Simulation summary

According to r2SCAN+rVV10, the band of the O-H stretch of OH bonded to Si (one mode per cell) at the reacting site after the step Hf-O-H* + TiCl4 → Hf-O-TiCl3* + HCl (earlier: HfCl4 binds at O-H and loses Cl as HCl, then H2O replaces the grafted group's Cl with OH, releasing HCl (three times)) on α-cristobalite SiO2(101) with 4.9 single silanols per nm² (1.6 nm² cell) (remark: not checked against measurements; the product may have lower forms) has an IR intensity per cell with the field normal to the surface of 4.8 km/mol.
At the DFT (PBEsol) level, the band of the symmetric C-H stretch of CH2 bonded to two C (one mode per cell) at the reacting site after the step Si-H* + Ru(EtCp)(dmpd) → Si-Ru(EtCp)* + Hdmpd (dmpd = 2,4-dimethylpentadienyl) on Si(100)-(2×1) with the dangling bond of each dimer atom saturated by H (supercell cross-section 1.2 nm²) (remark: not checked against measurements; the product may have lower forms; rough, from few k-points) shows an IR intensity per cell summed over both in-plane directions of 5.3 km/mol.